DFT results

According to r²SCAN+rVV10, KCu$_{2}$IBrCl (space group P2$_{1}$/m) has a m$_{h}$* (2° from c) of 2.7 m_0, a hole effective mass along the b axis of 5.2 m_0 and a hole effective mass at 2° from the normal to the bc plane of 33 m_0.

At the DFT (r2SCAN) level, Ca4OCl6 (space group P63mc) shows a hole effective mass m$_{h}$* in the (001) plane of 8.7 m_0 and a hole mass parallel to the c-axis of 7.9 m_0.

According to DFT (r2SCAN), RbKGa3 (space group I4/mmm) has a hole effective mass m$_{h}$* in the (001) plane of 0.97 m_0 and a hole mass parallel to the c-axis of 0.94 m_0.

According to r²SCAN+rVV10, CaPb$_{2}$SnCl$_{8}$ (space group P2/m) has a hole effective mass along the b axis of 0.82 m_0, an effective mass of holes at an angle of 9° to [101] of 1.1 m_0 and an effective mass of holes at an angle of 10° to [10$\bar{1}$] of 3.5 m_0.

According to DFT (r2SCAN), GdGaGe$_{2}$O$_{7}$ (space group P2$_{1}$/c) has an a-axis hole effective mass of 2.3 m_0, a hole effective mass along the b axis of 8.4 m_0 and an out-of-plane hole effective mass (⊥ ab) of 34 m_0.

At the DFT (r2SCAN) level, AcGaHfO$_{5}$ (space group C2/c) shows an effective mass of holes at an angle of 10° to [101] of 1.9 m_0, an effective mass of holes at an angle of 5° to [10$\bar{1}$] of 2.7 m_0 and a hole effective mass along the b axis of 8.1 m_0.

At the DFT (r2SCAN) level, Bi2InO4Br (space group P4/mmm) shows a hole effective mass m$_{h}$* in the (001) plane of 1.0 m_0 and a hole mass parallel to the c-axis of 0.82 m_0.

At the r²SCAN+rVV10 level, C$_{10}$H$_{6}$AgNO$_{2}$ (space group P$\bar{1}$) shows a hole effective mass along the b axis of 2.9 m_0.

According to DFT (r2SCAN), Nb$_{2}$P$_{4}$O$_{15}$ (space group P$\bar{1}$) has a m$_{h}$* (3° from c) of 2.8 m_0, an effective mass of holes at an angle of 19° to [110] of 9.9 m_0 and an effective mass of holes at an angle of 13° to [1$\bar{1}$0] of 23 m_0.

At the r²SCAN+U level, BaGeMoO$_{5}$ (space group C2/c) shows a hole mass parallel to the c-axis of 0.19 m_0.

At the DFT (r2SCAN) level, Ag$_{4}$TeSe$_{2}$ (space group P1) shows an effective mass of holes at 8° to the a-axis of 0.46 m_0, a m$_{h}$* (9° from b*) of 1.8 m_0 and a m$_{h}$* (10° from c) of 2.2 m_0.

At the r²SCAN+rVV10 level, C$_{2}$H$_{4}$F$_{2}$O$_{6}$Pb$_{2}$S$_{2}$ (space group C2/c) shows a hole effective mass along the b axis of 1.8 m_0 and a hole mass parallel to the c-axis of 2.1 m_0.

According to r²SCAN+rVV10, C$_{38}$H$_{38}$O$_{4}$ (space group P$\bar{1}$) has a m*$_{h}$ (∥ [1$\bar{1}$1]) of 1.5 m_0, an effective mass of holes at an angle of 29° to [10$\bar{1}$] of 2.5 m_0 and an effective mass of holes at an angle of 16° to [011] of 42 m_0.

At the DFT (r2SCAN) level, InBO3 (space group Pnma) shows a hole effective mass along the b axis of 3.0 m_0, a hole mass parallel to the c-axis of 5.2 m_0 and an a-axis hole effective mass of 21 m_0.

At the DFT (r2SCAN) level, BiCuIO6 (space group C2/c) shows an effective mass of holes at 11° to the a-axis of 9.5 m_0, a hole effective mass along the b axis of 18 m_0 and a hole mass 11° off the ab-plane normal of 35 m_0.

At the r²SCAN+U+rVV10 level, Rb$_{2}$TlCrBr$_{6}$ (space group P2$_{1}$/c) shows an effective mass of holes at 4° to the a-axis of 1.6 m_0, a hole mass 4° off the ab-plane normal of 3.1 m_0 and a hole effective mass along the b axis of 3.9 m_0.

At the DFT (r2SCAN) level, Sr$_{2}$PdZrO$_{6}$ (space group P2$_{1}$/c) shows a hole effective mass along the b axis of 3.6 m_0, a m$_{h}$* (2° from c) of 3.8 m_0 and a hole effective mass at 2° from the normal to the bc plane of 4.0 m_0.

According to DFT (r2SCAN), Bi2O3 (space group P-421c) has a hole effective mass m$_{h}$* in the (001) plane of 4.9 m_0 and a hole mass parallel to the c-axis of 3.5 m_0.

According to DFT (r2SCAN), Cu3In2GaSe6 (space group C2) has an a-axis hole effective mass of 0.72 m_0, a hole effective mass along the b axis of 0.78 m_0 and an out-of-plane hole effective mass (⊥ ab) of 0.93 m_0.

At the r²SCAN+rVV10 level, Tl$_{3}$In$_{3}$SnBr$_{8}$ (space group R$\bar{3}$m) shows a hole effective mass m$_{h}$* in the (001) plane of 0.45 m_0 and a hole mass parallel to the c-axis of 0.40 m_0.

According to DFT (r2SCAN), YSc$_{2}$IO$_{8}$ (space group Cmmm) has a hole effective mass along the b axis of 0.41 m_0, a hole mass parallel to the c-axis of 5.2 m_0 and an a-axis hole effective mass of 26 m_0.

According to DFT (r2SCAN), Fr$_{2}$BaP$_{2}$O$_{6}$ (space group R$\bar{3}$m) has a hole effective mass m$_{h}$* in the (001) plane of 2.7 m_0 and a hole mass parallel to the c-axis of 1.8 m_0.

At the DFT (r2SCAN) level, BiMgTaO5 (space group P21/c) shows a m$_{h}$* (10° from c) of 2.0 m_0, a hole effective mass along the b axis of 2.2 m_0 and a hole effective mass at 10° from the normal to the bc plane of 14 m_0.

According to r²SCAN+rVV10, LiTlZrSe3 (space group P21/m) has an effective mass of holes normal to the (100) plane of 0.52 m_0, a hole effective mass along the b axis of 0.65 m_0 and a hole mass parallel to the c-axis of 1.2 m_0.